First-principles data

With r2SCAN, we obtain for SrIrAl6 (P4/mmm) a V_zz(Ir) of 8.60 ×10²¹ V/m² and an asymmetry parameter η of the Ir EFG tensor of 0.00.

With r2SCAN, we obtain for ZrCuAu2Zn2 (P-3m1) a V_zz(Au) of 17.4 ×10²¹ V/m², an asymmetry parameter η of the Au EFG tensor of 0.00, an absolute value of eQV_zz/h at the gold nucleus of 231 MHz and a maximum gold nuclear quadrupole resonance (NQR) frequency of 115 MHz.

With r2SCAN, we obtain for YAgAu (I4mm) a V_zz(Au) of -13.5 ×10²¹ V/m² and an asymmetry parameter η of the Au EFG tensor of 0.00.

With r2SCAN, we obtain for La2IrSi2 (C2/m) a V_zz(Ir) of 43.8 ×10²¹ V/m², an asymmetry parameter η of the Ir EFG tensor of 0.06, an absolute value of eQV_zz/h at the iridium nucleus of 863 MHz and a maximum iridium nuclear quadrupole resonance (NQR) frequency of 432 MHz.

Calculations on Ba2Pt6SnB (R-3m) with r2SCAN yield a V_zz(B) of 0.11 ×10²¹ V/m², an absolute value of eQV_zz/h at the boron nucleus of 0.106 MHz and a maximum boron nuclear quadrupole resonance (NQR) frequency of 0.053 MHz.

Calculations on HfAuGa (P-6m2) with r2SCAN yield a V_zz(Au) of 5.07 ×10²¹ V/m², an asymmetry parameter η of the Au EFG tensor of 0.00, an absolute value of eQV_zz/h at the gold nucleus of 67.1 MHz and a maximum gold nuclear quadrupole resonance (NQR) frequency of 33.5 MHz.

Calculations on Y2Pd4Pt2B (I4/mmm) with r2SCAN yield a V_zz(Pt) of -15.8 ×10²¹ V/m² and an asymmetry parameter η of the Pt EFG tensor of 0.00.

With r2SCAN, we obtain for CoRh6Ir (P4/mmm) a V_zz(Ir) of 2.74 ×10²¹ V/m² and an asymmetry parameter η of the Ir EFG tensor of 0.00.

With r2SCAN, we obtain for Ba4PtAg (P4/mmm) a V_zz(Pt) of -1.31 ×10²¹ V/m² and an asymmetry parameter η of the Pt EFG tensor of 0.00.

Calculations on AuSBr (P2_1/c) with r²SCAN+rVV10 yield a V_zz(Au) of 9.62 ×10²¹ V/m², an asymmetry parameter η of the Au EFG tensor of 0.30, an absolute value of eQV_zz/h at the gold nucleus of 127 MHz and a maximum gold nuclear quadrupole resonance (NQR) frequency of 64.6 MHz.

Calculations on RhPt2 (P-3m1) with r2SCAN yield a V_zz(Pt) of 4.67 ×10²¹ V/m² and an asymmetry parameter η of the Pt EFG tensor of 0.00.

Calculations on HfPdPt (I4mm) with r2SCAN yield a V_zz(Hf) of 4.28 ×10²¹ V/m², an absolute value of eQV_zz/h at the hafnium nucleus of 349 MHz and a maximum hafnium nuclear quadrupole resonance (NQR) frequency of 74.7 MHz.

With r2SCAN, we obtain for TiNi4Pt (P6/mmm) a V_zz(Pt) of 16.1 ×10²¹ V/m² and an asymmetry parameter η of the Pt EFG tensor of 0.00.

Calculations on V2Fe2Au (P4/mbm) with r2SCAN yield a V_zz(Au) of 16.8 ×10²¹ V/m², an asymmetry parameter η of the Au EFG tensor of 0.00, an absolute value of eQV_zz/h at the gold nucleus of 222 MHz and a maximum gold nuclear quadrupole resonance (NQR) frequency of 111 MHz.

With r2SCAN, we obtain for Ni3RhPt2 (P4/mmm) a V_zz(Pt) of 7.41 ×10²¹ V/m² and an asymmetry parameter η of the Pt EFG tensor of 0.00.

With r2SCAN, we obtain for Sc8PtZn2 (C2/m) a V_zz(Pt) of -14.6 ×10²¹ V/m² and an asymmetry parameter η of the Pt EFG tensor of 0.16.

Calculations on Ca3IrC4 (C2/m) with r2SCAN yield a V_zz(Ir) of -63.7 ×10²¹ V/m², an asymmetry parameter η of the Ir EFG tensor of 0.14, an absolute value of eQV_zz/h at the iridium nucleus of 1257 MHz and a maximum iridium nuclear quadrupole resonance (NQR) frequency of 631 MHz.

Calculations on HfRuPtCu (Pmmm) with r2SCAN yield a V_zz(Pt) of 18.4 ×10²¹ V/m² and an asymmetry parameter η of the Pt EFG tensor of 0.25.

With r2SCAN, we obtain for YRuPtSi2 (I-4m2) a V_zz(Pt) of 3.70 ×10²¹ V/m², an asymmetry parameter η of the Pt EFG tensor of 0.00, a V_zz(Si) of -1.49 ×10²¹ V/m² and an asymmetry parameter η of the Si EFG tensor of 0.26.

With r2SCAN, we obtain for AuScS2 (C2/c) a V_zz(Au) of -43.0 ×10²¹ V/m², an asymmetry parameter η of the Au EFG tensor of 0.06, an absolute value of eQV_zz/h at the gold nucleus of 569 MHz and a maximum gold nuclear quadrupole resonance (NQR) frequency of 284 MHz.

With r2SCAN, we obtain for LaAuAl3 (I4mm) a V_zz(Au) of -1.18 ×10²¹ V/m² and an asymmetry parameter η of the Au EFG tensor of 0.00.

With r2SCAN, we obtain for YPt2Al (Pnma) a V_zz(Pt) of -20.5 ×10²¹ V/m² and an asymmetry parameter η of the Pt EFG tensor of 0.61.

With r2SCAN, we obtain for LaPdPtGe2 (P4/nmm) a V_zz(Pt) of 0.48 ×10²¹ V/m² and an asymmetry parameter η of the Pt EFG tensor of 0.00.

With r2SCAN, we obtain for HgGaAlS4 (I-4) a V_zz(Hg) of 8.10 ×10²¹ V/m², an asymmetry parameter η of the Hg EFG tensor of 0.00, an absolute value of eQV_zz/h at the mercury nucleus of 75.8 MHz and a maximum mercury nuclear quadrupole resonance (NQR) frequency of 37.9 MHz.

With r2SCAN, we obtain for Ta6MoPt (I4/mmm) a V_zz(Pt) of -1.61 ×10²¹ V/m² and an asymmetry parameter η of the Pt EFG tensor of 0.00.

Calculations on CaIr4In2Ge4 (I-42m) with r2SCAN yield a V_zz(Ir) of -15.8 ×10²¹ V/m² and an asymmetry parameter η of the Ir EFG tensor of 0.39.

Calculations on MgPt2Ag (P4/mmm) with r2SCAN yield a V_zz(Pt) of 10.3 ×10²¹ V/m² and an asymmetry parameter η of the Pt EFG tensor of 0.89.

With r2SCAN, we obtain for Ca2Rh3IrGe4 (P-4m2) a V_zz(Ir) of 3.98 ×10²¹ V/m² and an asymmetry parameter η of the Ir EFG tensor of 0.00.

Calculations on Ca2IrZn7 (P-4m2) with r2SCAN yield a V_zz(Ir) of -5.06 ×10²¹ V/m², an asymmetry parameter η of the Ir EFG tensor of 0.00, an absolute value of eQV_zz/h at the iridium nucleus of 99.9 MHz and a maximum iridium nuclear quadrupole resonance (NQR) frequency of 50.0 MHz.

Calculations on Sc3CoIr2Sn3 (P-62m) with r2SCAN yield a V_zz(Ir) of 31.4 ×10²¹ V/m², an asymmetry parameter η of the Ir EFG tensor of 0.00, an absolute value of eQV_zz/h at the iridium nucleus of 619 MHz and a maximum iridium nuclear quadrupole resonance (NQR) frequency of 309 MHz.

Calculations on Sr6IrZn2 (P2_1/c) with r2SCAN yield a V_zz(Ir) of 3.47 ×10²¹ V/m², an asymmetry parameter η of the Ir EFG tensor of 0.51, an absolute value of eQV_zz/h at the iridium nucleus of 68.5 MHz, a maximum iridium nuclear quadrupole resonance (NQR) frequency of 35.7 MHz, a V_zz(Zn) of -2.27 ×10²¹ V/m² and an asymmetry parameter η of the Zn EFG tensor of 0.80.

Calculations on SrCoAuP (P4/nmm) with r2SCAN yield a V_zz(P) of 0.18 ×10²¹ V/m².